Computed values

Calculations on an In atom (neighbours O at 2.11, 2.12, 2.22, 2.24 and 2.29 Å; nearest metal Zn at 3.00 Å; 4.64 Å from the defect) at an O vacancy (charge +1; the missing O was bonded to 1 In, 1 Ga and 2 Zn; nearest metals Ga at 1.9 Å, Zn at 2.0 Å, Zn at 2.3 Å, In at 2.5 Å and Zn at 3.0 Å) in InGaZnO4 quenched into the amorphous state at 3 K ps⁻¹ with DFT-r2SCAN (remark: not checked against measurements; a learned potential made the glass; this method's Ga and In couplings were 30 to 70% too small in two measured radicals; the isotropic part lacks core polarization; this form is never the stable one in HSE06) yield a ¹¹⁵In isotropic hyperfine coupling constant of 183 MHz, a smallest-magnitude principal value of the ¹¹⁵In hyperfine tensor of 179 MHz, a principal hyperfine parameter Aii of ¹¹⁵In (second largest in magnitude) of 179 MHz and a strongest principal hyperfine coupling to the indium-115 nucleus of 192 MHz.